DFT results

With HSE06 ΔSCF on r2SCAN+rVV10 geometries, we obtain for a surface O atom (bonded to Si, and to Ga of the adsorbate; level with the adsorbate-free surface's top heavy atom; one of 2 alike) beside the adsorbed product of the step O-H* + O-GaEt2* → (O)2GaEt* + C2H6 (earlier: GaEt3 binds at O-H and loses Et as C2H6) on OH-terminated amorphous SiO2 (4.1 OH nm⁻²) (areal coverage of 0.69 per square nanometer) (remark: its lab check passed, but had no case like this; one small patch, and a learned potential made the glass; the surface is metastable, as it has a lower form; the product may have lower forms) an O 1s core-level binding energy (CLBE, from the surface's pre-adsorption vacuum level, aligned to one measured peak) of 537.28 eV and a XPS chemical shift of O 1s from the substrate component of -0.89 eV.
Calculations on a surface O atom (bonded to 2 Hf, and to Sn of the adsorbate; 0.6 Å below the adsorbate-free surface's top heavy atom; one of 2 alike) beside the adsorbed product of the step O-H* + Sn(NMe2)4 → O-Sn(NMe2)3* + HNMe2 on (001)-oriented monoclinic HfO2 after surface hydroxylation (7.6 × 10¹⁴ OH/cm² in bridging sites) (areal coverage of 0.95 per square nanometer) with HSE06 ΔSCF on r2SCAN+rVV10 geometries (remark: its lab check passed, but had no case like this; the product may have lower forms) yield an O 1s core-level binding energy (CLBE, from the surface's pre-adsorption vacuum level, aligned to one measured peak) of 534.91 eV and a XPS chemical shift of O 1s from the substrate component of -0.41 eV.